Calculated properties

When a nearest-neighbor H_i–C_N pair in sinoite (N2OSi2) (charge 0, C1 symmetry, local vibrational mode: the only one, mainly a stretch of C-H) is calculated with r2SCAN, the harmonic frequency is 2976 cm^-1, the harmonic vibrational frequency of the deuterated defect (H → D) is 2180 cm^-1 and the harmonic frequency with ¹³C substituted for ¹²C at the defect C atom is 2968 cm^-1.
We ran RPBE at r2SCAN's lattice on a nearest-neighbor Mg_Si–Hf_Si pair in beta-N4Si3 (charge 0, C1 symmetry, local vibrational mode: the 2nd highest of 4, mostly of atoms other than the defect's Mg) (remark: may lie within the host's longitudinal optical band) and found that its harmonic frequency is 1157 cm^-1.
We ran r2SCAN+rVV10 on a loss peak (mostly the O-H stretch of hydrogen-bonded OH bonded to Si; the lower in wavenumber of 2 such) in the infrared difference spectrum (after less before, reacting groups only, field normal to the surface, 20 cm-1 line width) of the step O-H* + O-Hf(C5H5)(NMe2)2* → (O)2Hf(C5H5)(NMe2)* + HNMe2 (earlier: HfCp(NMe2)3 binds at O-H and loses NMe2 as HNMe2) on OH-terminated amorphous SiO2 (4.1 OH nm⁻²) (1.5 nm² cell) (remark: such values missed their lab check in r2SCAN+rVV10; one small patch, and a learned potential made the glass; the product may have lower forms) and found that its harmonic vibrational frequency is 3025 cm^-1.
When the band of the antisymmetric deformation of SnH3 bonded to Si (2 modes per cell) at the reacting site after the step SnH4(g) → SnH3* + H* (at an adatom and the nearest rest atom (bare Si and bare Si)) on clean Si(111)-2×2 with adatoms (1.5 nm² cell) is calculated with r2SCAN+rVV10 (remark: the product may have lower forms), the intensity-weighted mean harmonic frequency is 711 cm^-1 and the harmonic frequency with H replaced by D is 505 cm^-1.
When the band of the N-C stretch of CH3 bonded to N (mixed with the C-C stretch of CH3 bonded to C; skeletal bend at Hf bonded to Ge and three N; the lower in wavenumber of 2 such; 3 modes per cell) at the reacting site after the step Ge-H* + Hf(NEtMe)4 → Ge-Hf(NEtMe)3* + HNEtMe on hydrogen-terminated germanium (100)-(2×1) with one hydrogen atom at each end of every dimer (1.3 nm² cell) is calculated with rev-vdW-DF2 (remark: the product may have lower forms), the intensity-weighted mean harmonic frequency is 993 cm^-1.
When a C_i center in monoclinic HfO2 (space group P2_1/c) (charge +1, C1 symmetry, local vibrational mode: the 2nd highest of 2, an asymmetric O-C-O stretch) is calculated with r2SCAN (remark: its lab check passed, but had no case like this), the harmonic frequency is 876 cm^-1 and the harmonic frequency with ¹³C substituted for ¹²C at the defect C atom is 857 cm^-1.
When gaseous BiH2⁺ (singlet, cation of: bismuth dihydride) is calculated with ωB97X-D3(BJ), the harmonic vibrational wavenumber (mode 1 of 3, in increasing order) is 816 cm^-1, the harmonic vibrational wavenumber (mode 2 of 3, in increasing order) is 1954 cm^-1 and the harmonic vibrational wavenumber (mode 3 of 3, in increasing order) is 1960 cm^-1.
We ran PBEsol on a nearest-neighbor V_S–C_S pair in 2H-MoS2 (space group P6_3/mmc) (2H polytype, at the measured lattice, charge -2, C3v symmetry, local vibrational mode: the highest of 2, 2-fold degenerate) and found that its harmonic frequency is 702 cm^-1.